DFT results

| crystal | symmetry | case | method | remark | result |
|---|---|---|---|---|---|
| Sc2O3 (amorphous) | - | one He atom, at one cell's bottleneck, in a ring of 4 Sc and 4 O atoms, centred 1.5 Å from the nearest atom of the undisturbed glass, closest contact He to O 2.04 Å, at the transition state | r2SCAN+rVV10 | a learned potential made the glass | Bader topological charge of He -0.05 e; maximum atomic displacement of the glass 0.58 angstrom; glass-network distortion energy ΔE_dist 0.37 eV |
| additional He atom in a-MoN | - | in one cell, at the most stable site, with nearby atoms N 2.21, N 2.28, N 2.30, N 2.36, N 2.41, N 2.46, Mo 2.60, Mo 2.65, Mo 2.74, Mo 2.79, Mo 2.82, Mo 2.85, Mo 3.04 Å away | r²SCAN | a learned potential made the glass | atoms-in-molecules (AIM) net charge on the He atom -0.06 e; He partial volume (approx.) 2.2 Å^3; maximum host-atom displacement (N atom) 0.20 angstrom |
| Pt | Fm-3m | interstitial He atom (He(i)), most stable site, He next to 2 Pt | r²SCAN | run without spin, though r2SCAN would give the crystal moments | QTAIM atomic charge q(He) -0.06 e; helium atomic volume V from Bader partitioning 3.3 Å^3 |